At the MACE-MPA-0+D3(BJ) (machine-learned potential) level, 3R-WS2 [R3m] (-0.8% uniaxial strain along [11-20]) shows a strain energy per atom of 0.907 meV per atom and an applied uniaxial stress (σ > 0 for tension) of -2.082 GPa.

According to DFT-PBEsol, a freestanding sheet of LiBiBr4 has a CBM depth below vacuum of 4.52 eV.